Calculated properties

compound, space group, method, result
Cr6MnFe, P4/mmm, DFT (r2SCAN), minimum Cr–Cr interatomic distance 2.54 Å; Cr–Fe nearest-neighbor distance 2.54 Å; Cr–Mn nearest-neighbor distance 2.56 Å
CaNi2In, Pmma, DFT (r2SCAN), minimum Ni–Ni interatomic distance 2.46 Å; Ni–In nearest-neighbor distance 2.63 Å; Ca–Ni nearest-neighbor distance 2.70 Å
Ag6ZnAl5, C2/m, DFT (r2SCAN), Ag–Al nearest-neighbor distance 2.78 Å; Ag–Zn nearest-neighbor distance 2.79 Å
CuCoP2O7, P1, r2SCAN+U, P–O nearest-neighbor distance 1.51 Å; Cu–O nearest-neighbor distance 1.91 Å; Co–O nearest-neighbor distance 1.96 Å
EuCu2Ge2, I4/mmm, DFT (r2SCAN), Cu–Ge nearest-neighbor distance 2.45 Å; Eu–Ge nearest-neighbor distance 3.21 Å
Po2Se, P63mc, r2SCAN+rVV10, Po–Se nearest-neighbor distance 2.94 Å; minimum Po–Po interatomic distance 3.15 Å
Ag5MnBr12, C2/m, r2SCAN+rVV10, Mn–Br nearest-neighbor distance 2.45 Å; Ag–Br nearest-neighbor distance 2.58 Å
La3ZnN, Pnma, r2SCAN+rVV10, La–N nearest-neighbor distance 2.56 Å; La–Zn nearest-neighbor distance 3.01 Å
Cs6AgBr5, C2/m, r2SCAN+rVV10, Cs–Br nearest-neighbor distance 3.58 Å; Cs–Ag nearest-neighbor distance 3.68 Å
La2TiRh3As4, P-4m2, DFT (r2SCAN), Rh–As nearest-neighbor distance 2.45 Å; Ti–As nearest-neighbor distance 2.59 Å; La–As nearest-neighbor distance 3.22 Å
Mn5B2As, I4/mcm, DFT (r2SCAN), minimum B–B interatomic distance 1.88 Å; Mn–B nearest-neighbor distance 2.18 Å; Mn–As nearest-neighbor distance 2.44 Å
C14H12ClNO2, P-1, r2SCAN+rVV10, H–O nearest-neighbor distance 1.01 Å; H–N nearest-neighbor distance 1.02 Å; C–H nearest-neighbor distance 1.08 Å; C–O nearest-neighbor distance 1.25 Å; C–N nearest-neighbor distance 1.37 Å; minimum C–C interatomic distance 1.38 Å
C16H18, P21/c, r2SCAN+rVV10, C–H nearest-neighbor distance 1.08 Å; minimum C–C interatomic distance 1.39 Å
B33 HfNi, Cmcm, DFT (r2SCAN), minimum Ni–Ni interatomic distance 2.61 Å; Hf–Ni nearest-neighbor distance 2.64 Å
YAgHfS4, Imma, DFT (r2SCAN), Hf–S nearest-neighbor distance 2.53 Å; Ag–S nearest-neighbor distance 2.54 Å; Y–S nearest-neighbor distance 2.71 Å
BaAg3Cd2, P6/mmm, DFT (r2SCAN), Ag–Cd nearest-neighbor distance 2.89 Å; Ba–Cd nearest-neighbor distance 3.48 Å
VCoGa5, P4/mmm, DFT (r2SCAN), Co–Ga nearest-neighbor distance 2.41 Å; minimum Ga–Ga interatomic distance 2.59 Å; V–Ga nearest-neighbor distance 2.73 Å
Pd4Ga, Fdd2, DFT (r2SCAN), Pd–Ga nearest-neighbor distance 2.56 Å
Sr6RhZn2, P21/c, DFT (r2SCAN), Sr–Rh nearest-neighbor distance 2.89 Å; Sr–Zn nearest-neighbor distance 3.30 Å
C6H13FO5, P21, r2SCAN+rVV10, H–O nearest-neighbor distance 0.97 Å; C–H nearest-neighbor distance 1.09 Å; C–F nearest-neighbor distance 1.42 Å
CsNbS6, Cc, r2SCAN+rVV10, minimum S–S interatomic distance 2.05 Å; Nb–S nearest-neighbor distance 2.51 Å; Cs–S nearest-neighbor distance 3.49 Å
Cs4NdPm3Se8, R-3m, r2SCAN+rVV10, Pm–Se nearest-neighbor distance 2.96 Å; Nd–Se nearest-neighbor distance 2.98 Å; Cs–Se nearest-neighbor distance 3.58 Å
Pa2AsN2, P-3m1, DFT (r2SCAN), Pa–N nearest-neighbor distance 2.27 Å; Pa–As nearest-neighbor distance 2.99 Å
Rb8AuI4Cl3, R-3m, r2SCAN+rVV10, Rb–Cl nearest-neighbor distance 3.34 Å; Rb–Au nearest-neighbor distance 3.41 Å; Rb–I nearest-neighbor distance 3.56 Å